## bare W(110), reaction Hf(NMe2)4 → Hf(NMe2)3* + NMe2* (Hf(NMe2)4 = tetrakis(dimethylamido)hafnium) at a full inhibitor layer of (dimethylamino)dimethyl(octyl)silane (bound by SiMe2(nOct)(NMe2) → SiC11H26N* + CH3*; 1.3 per nm²), 1.48 nm² cell, gas at 10 Pa
transition-state theory on r²SCAN+rVV10 results
remark: not checked against measurements; an unconfirmed saddle; the inhibitors move aside, over an unknown barrier; with estimated vibrations
log10 of the prefactor of the reaction from the adsorbed state in s⁻¹ (250 °C): 8.2
log10 of the rate constant of the reaction from the adsorbed state in s⁻¹ (250 °C): -10.0

## amorphous HfO2 with 6.7 OH per nm², dimethylbis(methylcyclopentadienyl)hafnium adsorbed on a full inhibitor layer of acetylacetone (enol) (bound by Hacac + OH* → C5H7O2* + H2O; 3.3 per nm²), less one molecule per cell,, 1.19 nm² cell
r²SCAN+rVV10 results
remark: one patch of a glass that a learned potential made
shortest distance from the molecule's H to an inhibitor's H: 2.03 Å
height of the precursor's Hf above the undisturbed layer's top heavy atom: 2.3 Å
net Bader charge of the adsorbed molecule: 0.00 e

## bare (100) face of TiN, reaction RuO4 → RuO3* + O* at a full inhibitor layer of acetic acid (bound by AcOH → C2H3O2* + ½ H2; 5.6 per nm²), less one molecule per cell,, 1.78 nm² cell
optB88-vdW//r²SCAN+rVV10 results
remark: not checked against measurements; an unconfirmed saddle; its electronic state is in doubt
transition-state energy (relative to the separated reactants): -4.05 eV
activation barrier (from the adsorbed state): 0.65 eV
shift of the transition-state energy by the inhibitor (inhibited less uninhibited surface, each at its best site): 2.01 eV

## a-SiO<sub>2</sub> with an OH site density of 4.1 sites/nm², reaction [C8H18O3P]* + Mo(CO)6 → [C8H18O3P]Mo(CO)5* + CO at a full inhibitor layer of octylphosphonic acid (bound by OctPO3H2 + OH* → PC8H18O3* + H2O; 4.1 per nm²), 1.45 nm² cell, gas at 10 Pa
transition-state theory on optB88-vdW//r²SCAN+rVV10 results
remark: not checked against measurements; a higher saddle may lie on the way; one patch of a glass that a learned potential made; the slab has a lower form; with estimated vibrations
Arrhenius activation energy of the reaction from the adsorbed state (250 °C): 3.23 eV
log10 of the rate constant of the reaction from the adsorbed state in s⁻¹ (250 °C): -19.0
log10 of the reverse rate constant in s⁻¹ (250 °C): 12.2
log10 of the reaction probability per collision (250 °C): -29.9

## Ru (0001), bare, reaction CCTBA → C12H9Co2O6* + H* (by C-H scission; CCTBA = dicobalt hexacarbonyl tert-butylacetylene) at a full inhibitor layer of (dimethylamino)trimethylsilane (bound by SiMe3(NMe2) → SiC5H14N* + ½ H2; 1.9 per nm²), less one molecule per cell,, 1.57 nm² cell
r²SCAN+rVV10 results
remark: an unconfirmed saddle
reacting C-H distance at the transition state: 1.59 Å
reacting H-Ru distance at the transition state: 1.64 Å
reacting C-Ru distance at the transition state: 2.04 Å